Computed values

We ran r2SCAN+rVV10 on atomic F adsorbed on AlN(0001), with three F for every four top Al atoms (coverage 1.00 per nm²) (remark: the slab has an unscreened polarization field; a bond of the surface opens) and found that its deformation energy of the surface is 2.98 eV, its interaction energy of the deformed adsorbate and surface is -6.05 eV, its nonlocal dispersion term of the adsorption energy is -0.10 eV, its zero-point energy change on adsorption is 0.05 eV and its highest harmonic wavenumber of the adsorbate is 464 cm-1.
We ran ωB97X-D3(BJ) on gaseous Sn(allyl)Me3⁺ (doublet, cation of: (allyl)trimethyltin) and found that its shortest Sn-C distance (center to ligand) is 2.107 Å, its longest Sn-C distance (center to ligand) is 3.642 Å, its smallest C-Sn-C angle is 117 degrees, its largest C-Sn-C angle is 118 degrees, its smallest C-Sn-allyl angle is 85 degrees and its largest C-Sn-allyl angle is 119 degrees.
When the reaction O-H* + Hf(MeCp)2Me(OMe) → O-Hf(MeCp)2Me* + MeOH (Hf(MeCp)2Me(OMe) = methoxo(methyl)bis(methylcyclopentadienyl)hafnium) at a full inhibitor layer of bis(dimethylamino)dimethylsilane (bound by SiMe2(NMe2)2 + H* → SiC4H12N* + C2H7N; 1.7 per nm²), less one molecule per cell, on a-HfO2 (6.7 OH/nm²) (1.19 nm² cell, gas at 10 Pa) is calculated with transition-state theory on ωB97M-V//r2SCAN+rVV10 (remark: not checked against measurements; one patch of a glass that a learned potential made; with estimated vibrations), the Arrhenius activation energy of the reaction from the adsorbed state (250 °C) is 1.01 eV, the log10 of the rate constant of the reaction from the adsorbed state in s⁻¹ (250 °C) is 0.1 and the log10 of the reaction probability per collision (250 °C) is -4.8.
We ran r²SCAN on an O atom (neighbours Ga at 1.84 Å (which has 4 O), Zn at 1.94 Å (4 O), In at 2.12 Å (5 O)) in amorphous InGaZnO4 of low density (4.75 g/cm³) (defect-free, quenched sample 8) (remark: not checked against measurements; a learned potential made the glass) and found that its initial-state O 1s binding-energy shift (relative to its element's mean in the defect-free film) is -0.28 eV.